monoclinic O6 Ru1 Y2 (space group P21/c, #14), absolute temperature 600 K by DFT-r2SCAN → lattice thermal conductivity along the a axis 1.9 W/(m K), κL along b 2.2 W/(m K), κL along c 1.6 W/(m K)
monoclinic tantalum trisulfide (space group P21/m, #11), absolute temperature 600 K by r2SCAN+rVV10 (remark: metallic, and in good metals electrons carry most of the heat; the lattice part leaves out scattering by electrons, so may be too high) → lattice thermal conductivity along the a axis 0.84 W/(m K), κL along b 7.7 W/(m K), κL along c 1.5 W/(m K)
orthorhombic Ag1 Sr1 Te3 Y1 (space group Pnma, #62), absolute temperature 300 K by r2SCAN+rVV10 → lattice thermal conductivity along the a axis 0.75 W/(m K), κL along b 1.8 W/(m K), κL along c 0.84 W/(m K)
orthorhombic Cd1 Cu2 S2 Sn1 Te2 (space group Fmm2, #42), absolute temperature 300 K by r2SCAN+rVV10 → phonon thermal conductivity 3.5 W/(m K), lattice thermal conductivity κ_pure of isotopically pure material 3.5 W/(m K), phonon thermal conductivity for a grain size of 100 nm 1.9 W/(m K), phonon thermal diffusivity 2.2 mm²/s, heat capacity at constant volume (Cv) 1.57 MJ/(m³ K), heat-capacity-weighted relative anharmonic linewidth (% of phonon frequency) 2.7
Cs3Nb2Br9 (space group P63/mmc), at 300 K by r2SCAN+rVV10 → phonon thermal conductivity 0.42 W/(m K), lattice thermal conductivity κ_pure of isotopically pure material 0.42 W/(m K), phonon thermal conductivity for a grain size of 100 nm 0.37 W/(m K), phonon thermal diffusivity 0.35 mm²/s, heat capacity at constant volume (Cv) 1.22 MJ/(m³ K), heat-capacity-weighted relative anharmonic linewidth (% of phonon frequency) 4.6
Al2TeSe2 (space group I41md), at 600 K by r2SCAN+rVV10 → phonon thermal conductivity 1.8 W/(m K), lattice thermal conductivity κ_pure of isotopically pure material 1.8 W/(m K), phonon thermal conductivity for a grain size of 100 nm 1.1 W/(m K), phonon thermal diffusivity 1.2 mm²/s, heat capacity at constant volume (Cv) 1.43 MJ/(m³ K), heat-capacity-weighted relative anharmonic linewidth (% of phonon frequency) 2.6
YZrO3 (space group C2), at 300 K by DFT-r2SCAN → lattice thermal conductivity along the a axis 2.9 W/(m K), κL along b 2.6 W/(m K), κL along c 2.7 W/(m K)
Fe2O(PO4) (space group C2/c), at 600 K by r2SCAN+U → phonon thermal conductivity 2.4 W/(m K), lattice thermal conductivity κ_pure of isotopically pure material 2.4 W/(m K), phonon thermal conductivity for a grain size of 100 nm 2.3 W/(m K), phonon thermal diffusivity 0.74 mm²/s, heat capacity at constant volume (Cv) 3.27 MJ/(m³ K), heat-capacity-weighted relative anharmonic linewidth (% of phonon frequency) 6.6
orthorhombic Fe1 Ga1 O4 Zn1 (space group Imma, #74), absolute temperature 300 K by r2SCAN+U → phonon thermal conductivity 20 W/(m K), lattice thermal conductivity κ_pure of isotopically pure material 21 W/(m K), phonon thermal conductivity for a grain size of 100 nm 8.6 W/(m K), phonon thermal diffusivity 6.7 mm²/s, heat capacity at constant volume (Cv) 3.01 MJ/(m³ K), heat-capacity-weighted relative anharmonic linewidth (% of phonon frequency) 1.7
orthorhombic Al1 B1 O4 Sn1 (space group Pnma, #62), absolute temperature 600 K by DFT-r2SCAN → phonon thermal conductivity 3.8 W/(m K), lattice thermal conductivity κ_pure of isotopically pure material 3.9 W/(m K), phonon thermal conductivity for a grain size of 100 nm 3.0 W/(m K), phonon thermal diffusivity 1.2 mm²/s, heat capacity at constant volume (Cv) 3.13 MJ/(m³ K), heat-capacity-weighted relative anharmonic linewidth (% of phonon frequency) 2.8
orthorhombic Se3 U1 V1 (space group Pnma, #62), absolute temperature 600 K by DFT-r2SCAN → phonon thermal conductivity 0.94 W/(m K), lattice thermal conductivity κ_pure of isotopically pure material 0.95 W/(m K), phonon thermal conductivity for a grain size of 100 nm 0.83 W/(m K), phonon thermal diffusivity 0.52 mm²/s, heat capacity at constant volume (Cv) 1.81 MJ/(m³ K), heat-capacity-weighted relative anharmonic linewidth (% of phonon frequency) 3.6
trigonal Al1 Bi1 O6 Pt1 (space group P-31c, #163), absolute temperature 300 K by DFT-r2SCAN → phonon thermal conductivity 19 W/(m K), lattice thermal conductivity κ_pure of isotopically pure material 19 W/(m K), phonon thermal conductivity for a grain size of 100 nm 9.6 W/(m K), phonon thermal diffusivity 7.1 mm²/s, heat capacity at constant volume (Cv) 2.73 MJ/(m³ K), heat-capacity-weighted relative anharmonic linewidth (% of phonon frequency) 0.86
monoclinic O8 Sn1 Sr1 V2 (space group C2/c, #15), absolute temperature 600 K by DFT-r2SCAN → lattice thermal conductivity along the a axis 1.1 W/(m K), κL along b 1.5 W/(m K), κL along c 1.1 W/(m K)
monoclinic ordered Sc0.25Al0.75N (space group Cm, #8), absolute temperature 300 K by DFT-r2SCAN → lattice thermal conductivity along the a axis 76 W/(m K), κL along b 110 W/(m K), κL along c 73 W/(m K)
tetragonal ordered Mg0.5Cd0.5SiP2 (space group I-4, #82), absolute temperature 600 K by DFT-r2SCAN → lattice thermal conductivity along the a axis 6.2 W/(m K), κL along b 6.2 W/(m K), κL along c 5.7 W/(m K)
hexagonal Ba3 Cr2 O9 W1 (space group P63/mmc, #194), absolute temperature 600 K by r2SCAN+U → lattice thermal conductivity along the a axis 3.1 W/(m K), κL along b 3.1 W/(m K), κL along c 3.6 W/(m K)